Simulation summary

Compound	Space group	Case	Functional	Density of states within about 0.2 eV of the Fermi level [states/eV per atom]
orthorhombic Zr2PtSi2	No. 71	-	r2SCAN+SOC	0.507
CuTiGe	Pnma	(010) surface, 5.7 Å film	DFT-LDA	0.806
TaSi2C3	P3m1	(11-20) surface, 5.6 Å film	r2SCAN meta-GGA	0.368
MgSc6Cu5	Cmmm	(010) surface, 20.8 Å film	DFT (PBEsol)	0.778